Relaxed structures from a DFT study of interstitial Zn at the P core of the Lomer edge dislocation in GaP (F-43m)

They can include metastable forms and reference structures, such as a clean host or a free molecule. Learned potentials proposed many of the starting structures, and made any amorphous part.

The defect in the dipole's cell (Ga280P280Zn, charge +1, net moment 1 μB), relaxed in r2SCAN:
561
Lattice="19.1433 -19.3605 -1.9294 19.1434 19.3605 1.9258 0 0 15.4207" pbc="T T T"
Ga 19.19 -17.265 0.009
P 17.369 -15.858 0
P 21.199 -15.904 0.001
Ga 19.653 -11.766 -0.001
Ga 23.489 -11.802 -0.002
Ga 15.906 -11.664 -0.001
Ga 12.144 -11.503 -0.001
P 25.488 -10.459 -0.003
P 21.59 -10.386 -0.002
P 10.204 -10.253 -0.001
P 14.074 -10.257 -0.001
P 17.818 -10.333 -0.001
Ga 8.295 -6.414 0
Ga 12.116 -6.412 -0.001
Ga 15.867 -6.309 -0.001
Ga 19.585 -6.221 -0.002
Ga 23.436 -6.213 -0.003
Ga 31.221 -6.208 -0.004
Ga 27.35 -6.143 -0.003
P 10.204 -5.157 -0.001
P 6.46 -5.02 -0.001
P 13.952 -5.023 -0.001
P 17.653 -4.84 -0.002
P 21.461 -4.828 -0.002
P 25.34 -4.775 -0.003
P 33.295 -4.8 -0.004
P 29.317 -4.67 -0.003
Ga 9 -1.187 -0.001
Ga 11.419 -1.19 -0.001
Ga 5.335 -0.785 0
Ga 15.09 -0.793 -0.002
Ga 1.491 -0.694 0.001
Ga 18.944 -0.717 -0.002
Ga 22.827 -0.672 -0.002
Ga 26.776 -0.575 -0.003
Ga 31.917 -0.572 -0.004
Ga 35.915 -0.568 -0.004
P 18.82 -18.612 1.94
Ga 17.584 -14.496 1.929
Ga 21.402 -14.539 1.93
P 23.409 -13.196 1.927
P 19.544 -13.134 1.926
P 15.835 -12.988 1.927
Ga 29.325 -9.059 1.933
Ga 10.205 -8.962 1.927
Ga 14.064 -8.964 1.926
Ga 17.819 -8.993 1.926
Ga 21.591 -8.997 1.925
Ga 25.472 -9.03 1.926
P 8.27 -7.703 1.927
P 12.137 -7.701 1.926
P 15.943 -7.623 1.926
P 19.685 -7.589 1.926
P 23.523 -7.614 1.925
P 27.405 -7.572 1.927
Ga 10.207 -3.879 1.927
Ga 6.583 -3.715 1.929
Ga 13.836 -3.716 1.927
Ga 17.461 -3.484 1.926
Ga 21.279 -3.454 1.926
Ga 25.208 -3.378 1.925
Ga 29.307 -3.234 1.925
P 8.452 -2.424 1.927
P 11.963 -2.428 1.927
P 4.927 -2.122 1.929
P 15.494 -2.128 1.926
P 19.281 -2.066 1.926
P 23.138 -2.035 1.925
P 27.137 -1.931 1.925
P 31.508 -1.91 1.93
Ga 7.864 1.833 1.928
Ga 12.557 1.827 1.927
Ga 3.895 2.022 1.93
Ga 16.53 2.008 1.926
Ga 20.39 2.055 1.926
Ga 24.176 2.116 1.926
Ga 34.534 2.134 1.93
Ga 27.703 2.572 1.925
Ga 31.004 2.58 1.926
P 10.205 2.981 1.927
P 5.994 3.333 1.927
P 14.425 3.326 1.927
P 18.375 3.436 1.926
P 22.194 3.488 1.926
P 25.759 3.768 1.925
P 32.945 3.778 1.926
P 29.351 4.122 1.924
Ga 8.259 7.407 1.927
Ga 12.135 7.401 1.926
Ga 16.062 7.542 1.926
Ga 19.905 7.579 1.926
Ga 23.651 7.687 1.925
Ga 27.411 7.855 1.925
P 10.198 8.871 1.927
P 14.059 8.889 1.926
P 17.963 8.961 1.926
P 21.736 9.021 1.926
P 25.478 9.1 1.925
Ga 16.087 13.042 1.927
Ga 20.031 13.092 1.926
Ga 23.693 13.05 1.926
P 18.115 14.521 1.927
P 21.908 14.534 1.926
Zn 16.187 15.95 1.926
Ga 33.37 -3.383 1.995
P 35.556 -2.005 1.951
Ga 19.19 -17.272 3.868
P 17.371 -15.858 3.856
P 21.199 -15.903 3.859
Ga 19.654 -11.765 3.854
Ga 23.491 -11.8 3.853
Ga 15.905 -11.663 3.854
Ga 12.144 -11.503 3.854
P 25.489 -10.458 3.854
P 21.59 -10.386 3.853
P 10.205 -10.253 3.854
P 14.074 -10.257 3.854
P 17.818 -10.332 3.854
Ga 8.296 -6.414 3.855
Ga 12.117 -6.412 3.854
Ga 15.868 -6.309 3.854
Ga 19.587 -6.221 3.853
Ga 23.442 -6.211 3.853
Ga 27.364 -6.134 3.854
Ga 31.293 -6.146 3.862
P 10.205 -5.158 3.854
P 6.46 -5.022 3.856
P 13.953 -5.023 3.854
P 17.654 -4.84 3.853
P 21.464 -4.828 3.853
P 25.348 -4.774 3.853
P 33.33 -4.797 3.883
P 29.338 -4.661 3.854
Ga 9 -1.187 3.855
Ga 11.419 -1.19 3.855
Ga 5.334 -0.784 3.858
Ga 15.09 -0.793 3.854
Ga 1.492 -0.69 3.873
Ga 18.944 -0.717 3.854
Ga 22.829 -0.672 3.854
Ga 26.779 -0.576 3.855
Ga 31.923 -0.566 3.864
Ga 35.915 -0.608 3.918
P 7.43 0.518 3.856
P 12.989 0.513 3.854
P 3.533 0.678 3.86
P 16.895 0.664 3.853
P 20.77 0.71 3.853
P 24.657 0.782 3.853
P 34.05 0.792 3.852
P 28.234 1.291 3.853
P 30.475 1.3 3.854
Ga 10.203 4.444 3.855
Ga 6.15 4.715 3.856
Ga 14.262 4.706 3.854
Ga 18.163 4.8 3.854
Ga 21.977 4.847 3.854
Ga 25.66 5.091 3.852
Ga 33.043 5.1 3.854
Ga 29.35 5.369 3.852
P 8.245 5.966 3.855
P 12.164 5.961 3.855
P 16.151 6.151 3.855
P 20.016 6.215 3.854
P 23.722 6.363 3.853
P 27.416 6.572 3.852
P 31.282 6.575 3.852
Ga 14.051 10.306 3.86
Ga 17.962 10.34 3.856
Ga 21.74 10.356 3.855
Ga 25.489 10.393 3.853
P 16.014 11.715 3.879
P 23.608 11.737 3.853
P 12.115 11.766 3.87
P 19.864 11.762 3.864
Ga 18.34 15.934 3.919
Ga 22.109 15.884 3.863
P 20.303 17.324 3.865
P 18.796 -18.636 5.781
Ga 17.585 -14.493 5.781
Ga 21.406 -14.533 5.781
P 23.412 -13.192 5.781
P 19.545 -13.132 5.781
P 15.835 -12.987 5.781
Ga 10.206 -8.962 5.782
Ga 14.065 -8.964 5.781
Ga 17.82 -8.993 5.781
Ga 21.593 -8.996 5.781
Ga 25.477 -9.027 5.781
Ga 29.339 -9.045 5.783
P 8.271 -7.703 5.782
P 12.138 -7.701 5.782
P 15.944 -7.623 5.781
P 19.687 -7.589 5.781
P 23.527 -7.614 5.781
P 27.412 -7.568 5.781
Ga 10.206 -3.879 5.782
Ga 6.579 -3.714 5.783
Ga 13.837 -3.716 5.782
Ga 17.463 -3.484 5.781
Ga 21.282 -3.454 5.781
Ga 25.217 -3.375 5.781
Ga 33.471 -3.365 5.793
Ga 29.336 -3.226 5.782
P 8.451 -2.425 5.782
P 11.963 -2.428 5.782
P 4.921 -2.125 5.783
P 15.495 -2.129 5.781
P 19.283 -2.066 5.781
P 23.142 -2.035 5.781
P 35.559 -2.032 5.788
P 27.148 -1.93 5.781
P 31.546 -1.926 5.782
Ga 7.863 1.833 5.784
Ga 12.557 1.827 5.782
Ga 3.895 2.024 5.788
Ga 16.53 2.008 5.781
Ga 20.39 2.055 5.781
Ga 24.176 2.116 5.781
Ga 34.536 2.13 5.783
Ga 27.703 2.574 5.78
Ga 31.003 2.581 5.782
P 10.206 2.981 5.783
P 5.994 3.333 5.784
P 14.425 3.326 5.782
P 18.375 3.436 5.782
P 22.194 3.488 5.781
P 25.759 3.769 5.78
P 32.947 3.775 5.78
P 29.351 4.122 5.78
Ga 8.259 7.406 5.785
Ga 12.137 7.401 5.785
Ga 16.064 7.544 5.783
Ga 19.905 7.58 5.782
Ga 23.652 7.687 5.781
Ga 27.411 7.855 5.78
P 10.198 8.867 5.789
P 14.059 8.888 5.788
P 17.965 8.962 5.786
P 21.737 9.019 5.783
P 25.479 9.1 5.78
Ga 16.107 13.145 5.789
Ga 19.976 13.136 5.79
Ga 23.69 13.05 5.782
P 18.092 14.528 5.799
P 21.903 14.523 5.784
Ga 19.19 -17.271 7.695
P 17.371 -15.858 7.705
P 21.199 -15.903 7.703
Ga 19.654 -11.765 7.708
Ga 23.492 -11.799 7.708
Ga 15.906 -11.663 7.709
Ga 12.144 -11.503 7.709
P 25.491 -10.457 7.708
P 21.591 -10.385 7.708
P 10.205 -10.253 7.709
P 14.074 -10.257 7.709
P 17.818 -10.332 7.709
Ga 8.295 -6.413 7.71
Ga 12.117 -6.412 7.709
Ga 15.869 -6.308 7.709
Ga 19.589 -6.221 7.708
Ga 23.444 -6.21 7.708
Ga 27.37 -6.131 7.708
Ga 31.313 -6.131 7.707
P 10.205 -5.158 7.71
P 6.459 -5.022 7.71
P 13.953 -5.023 7.709
P 17.655 -4.84 7.709
P 21.466 -4.828 7.708
P 25.351 -4.773 7.708
P 33.344 -4.776 7.708
P 29.346 -4.659 7.707
Ga 8.998 -1.188 7.709
Ga 11.418 -1.19 7.71
Ga 5.329 -0.786 7.71
Ga 15.09 -0.793 7.709
Ga 1.477 -0.702 7.71
Ga 18.945 -0.717 7.709
Ga 22.829 -0.672 7.708
Ga 35.878 -0.655 7.707
Ga 26.781 -0.575 7.708
Ga 31.921 -0.568 7.707
P 7.427 0.517 7.71
P 12.989 0.513 7.709
P 3.524 0.671 7.71
P 16.895 0.663 7.708
P 20.771 0.71 7.708
P 24.657 0.782 7.708
P 34.048 0.791 7.707
P 28.232 1.293 7.708
P 30.472 1.298 7.707
Ga 10.204 4.444 7.711
Ga 6.151 4.717 7.711
Ga 14.263 4.707 7.71
Ga 18.163 4.801 7.709
Ga 21.978 4.848 7.709
Ga 25.661 5.091 7.708
Ga 33.044 5.099 7.707
Ga 29.35 5.37 7.707
P 8.245 5.965 7.711
P 12.165 5.96 7.712
P 16.152 6.152 7.71
P 20.016 6.215 7.71
P 23.722 6.363 7.708
P 27.416 6.573 7.708
P 31.283 6.574 7.707
Ga 14.068 10.327 7.71
Ga 17.962 10.356 7.71
Ga 21.739 10.36 7.709
Ga 25.491 10.392 7.708
P 16.026 11.741 7.712
P 23.61 11.735 7.709
P 12.131 11.784 7.715
P 19.869 11.765 7.711
Ga 18.281 15.917 7.721
Ga 22.099 15.882 7.712
P 20.278 17.303 7.711
P 18.82 -18.612 9.623
Ga 17.584 -14.497 9.633
Ga 21.402 -14.539 9.632
P 23.409 -13.196 9.634
P 19.544 -13.134 9.635
P 15.835 -12.988 9.636
Ga 10.206 -8.962 9.637
Ga 14.065 -8.964 9.637
Ga 17.82 -8.993 9.636
Ga 21.593 -8.996 9.636
Ga 25.477 -9.027 9.635
Ga 29.339 -9.045 9.632
P 8.271 -7.703 9.637
P 12.138 -7.701 9.637
P 15.944 -7.623 9.637
P 19.687 -7.589 9.636
P 23.526 -7.614 9.635
P 27.412 -7.568 9.634
Ga 10.206 -3.879 9.637
Ga 6.579 -3.714 9.636
Ga 13.837 -3.716 9.637
Ga 17.463 -3.484 9.636
Ga 21.282 -3.454 9.636
Ga 25.217 -3.375 9.635
Ga 33.471 -3.364 9.622
Ga 29.336 -3.226 9.633
P 8.451 -2.425 9.637
P 11.963 -2.428 9.637
P 4.921 -2.125 9.637
P 15.495 -2.129 9.636
P 19.283 -2.066 9.636
P 23.142 -2.035 9.636
P 35.559 -2.033 9.625
P 27.148 -1.93 9.635
P 31.546 -1.926 9.632
Ga 7.863 1.832 9.636
Ga 12.557 1.826 9.637
Ga 3.895 2.023 9.633
Ga 16.53 2.008 9.636
Ga 20.39 2.055 9.636
Ga 24.176 2.116 9.636
Ga 34.536 2.131 9.63
Ga 27.703 2.574 9.635
Ga 31.003 2.581 9.633
P 10.206 2.979 9.637
P 5.993 3.332 9.636
P 14.426 3.325 9.637
P 18.375 3.436 9.636
P 22.194 3.488 9.636
P 25.759 3.769 9.636
P 32.946 3.776 9.635
P 29.35 4.123 9.635
Ga 8.262 7.41 9.637
Ga 12.142 7.407 9.637
Ga 16.065 7.548 9.637
Ga 19.904 7.583 9.636
Ga 23.652 7.687 9.636
Ga 27.412 7.855 9.636
P 10.202 8.872 9.637
P 14.065 8.897 9.637
P 17.965 8.967 9.637
P 21.738 9.02 9.636
P 25.479 9.1 9.636
Ga 19.97 13.138 9.637
Ga 23.689 13.051 9.636
Ga 16.109 13.15 9.637
P 18.091 14.531 9.636
P 21.902 14.522 9.636
P 33.329 -4.797 11.532
Ga 1.491 -0.69 11.547
Ga 35.916 -0.608 11.495
Ga 19.19 -17.265 11.553
P 17.369 -15.858 11.562
P 21.199 -15.904 11.561
Ga 19.653 -11.766 11.563
Ga 23.489 -11.802 11.562
Ga 15.906 -11.664 11.564
Ga 12.144 -11.503 11.564
P 25.488 -10.459 11.561
P 21.59 -10.387 11.563
P 10.205 -10.253 11.565
P 14.074 -10.257 11.564
P 17.818 -10.333 11.564
Ga 8.295 -6.413 11.565
Ga 12.117 -6.412 11.564
Ga 15.868 -6.308 11.564
Ga 19.587 -6.221 11.563
Ga 23.442 -6.211 11.563
Ga 27.364 -6.135 11.561
Ga 31.292 -6.146 11.553
P 10.205 -5.158 11.565
P 6.459 -5.022 11.564
P 13.953 -5.023 11.564
P 17.654 -4.84 11.564
P 21.464 -4.828 11.563
P 25.348 -4.774 11.562
P 29.338 -4.662 11.561
Ga 9 -1.188 11.564
Ga 11.419 -1.19 11.565
Ga 5.334 -0.785 11.562
Ga 15.09 -0.793 11.564
Ga 18.945 -0.717 11.564
Ga 22.829 -0.672 11.563
Ga 26.779 -0.575 11.561
Ga 31.922 -0.565 11.55
P 7.43 0.518 11.564
P 12.989 0.513 11.564
P 3.532 0.677 11.561
P 16.895 0.664 11.564
P 20.77 0.71 11.563
P 24.657 0.782 11.563
P 34.051 0.792 11.561
P 28.234 1.291 11.562
P 30.475 1.301 11.561
Ga 10.203 4.444 11.563
Ga 6.149 4.714 11.563
Ga 14.263 4.706 11.564
Ga 18.163 4.801 11.564
Ga 21.977 4.848 11.564
Ga 25.66 5.091 11.563
Ga 33.042 5.101 11.561
Ga 29.35 5.37 11.563
P 8.244 5.964 11.563
P 12.165 5.96 11.562
P 16.152 6.152 11.563
P 20.016 6.215 11.563
P 23.722 6.363 11.563
P 27.416 6.573 11.564
P 31.282 6.575 11.562
Ga 14.068 10.327 11.564
Ga 17.962 10.356 11.563
Ga 21.738 10.36 11.562
Ga 25.491 10.393 11.563
P 16.026 11.742 11.562
P 23.61 11.736 11.563
P 12.131 11.784 11.559
P 19.869 11.765 11.562
Ga 18.281 15.917 11.553
Ga 22.099 15.882 11.561
P 20.278 17.302 11.561
Ga 33.371 -3.382 13.419
P 18.829 -18.605 13.492
Ga 17.584 -14.497 13.491
Ga 21.402 -14.539 13.491
P 23.409 -13.196 13.491
P 19.544 -13.134 13.491
P 15.835 -12.989 13.492
Ga 29.324 -9.059 13.482
Ga 10.205 -8.962 13.492
Ga 14.064 -8.964 13.492
Ga 17.819 -8.994 13.491
Ga 21.591 -8.998 13.49
Ga 25.472 -9.031 13.489
P 8.27 -7.702 13.492
P 12.138 -7.702 13.492
P 15.943 -7.623 13.492
P 19.685 -7.589 13.491
P 23.523 -7.615 13.49
P 27.405 -7.573 13.488
Ga 10.207 -3.879 13.492
Ga 6.582 -3.714 13.491
Ga 13.837 -3.716 13.492
Ga 17.462 -3.484 13.491
Ga 21.279 -3.454 13.491
Ga 25.208 -3.378 13.49
Ga 29.307 -3.234 13.49
P 8.452 -2.424 13.492
P 11.963 -2.428 13.492
P 4.926 -2.122 13.492
P 15.495 -2.128 13.492
P 19.281 -2.066 13.491
P 23.138 -2.035 13.491
P 35.557 -2.005 13.462
P 27.137 -1.931 13.491
P 31.507 -1.911 13.484
Ga 7.864 1.833 13.492
Ga 12.557 1.827 13.492
Ga 3.895 2.022 13.491
Ga 16.53 2.008 13.491
Ga 20.39 2.055 13.491
Ga 24.176 2.116 13.491
Ga 34.534 2.133 13.484
Ga 27.703 2.573 13.49
Ga 31.004 2.581 13.489
P 10.206 2.981 13.492
P 5.993 3.332 13.492
P 14.425 3.326 13.492
P 18.375 3.436 13.491
P 22.194 3.488 13.491
P 25.759 3.768 13.491
P 32.946 3.778 13.489
P 29.351 4.122 13.491
Ga 8.258 7.406 13.489
Ga 12.137 7.4 13.489
Ga 16.063 7.544 13.49
Ga 19.905 7.58 13.49
Ga 23.652 7.687 13.491
Ga 27.411 7.855 13.491
P 10.197 8.866 13.485
P 14.059 8.888 13.485
P 17.965 8.962 13.488
P 21.737 9.02 13.489
P 25.478 9.1 13.491
Ga 16.106 13.145 13.486
Ga 19.975 13.137 13.483
Ga 23.69 13.05 13.489
P 18.091 14.528 13.475
P 21.903 14.523 13.488
P 7.43 0.518 15.42
P 12.989 0.513 15.42
P 3.532 0.675 15.421
P 16.895 0.664 15.419
P 20.77 0.71 15.419
P 24.656 0.782 15.419
P 34.038 0.801 15.418
P 28.233 1.289 15.418
P 30.475 1.299 15.418
Ga 10.203 4.444 15.419
Ga 6.15 4.715 15.42
Ga 14.262 4.706 15.419
Ga 18.163 4.801 15.419
Ga 21.977 4.847 15.419
Ga 25.66 5.091 15.418
Ga 33.043 5.1 15.418
Ga 29.35 5.37 15.418
P 8.244 5.965 15.419
P 12.164 5.961 15.419
P 16.151 6.151 15.419
P 20.016 6.215 15.419
P 23.722 6.363 15.418
P 27.416 6.572 15.418
P 31.282 6.575 15.418
Ga 14.051 10.306 15.413
Ga 17.961 10.34 15.417
Ga 21.74 10.356 15.417
Ga 25.489 10.393 15.419
P 16.014 11.715 15.395
P 23.608 11.737 15.418
P 12.115 11.766 15.403
P 19.863 11.762 15.409
Ga 18.341 15.934 15.356
Ga 22.109 15.883 15.41
P 20.303 17.324 15.409
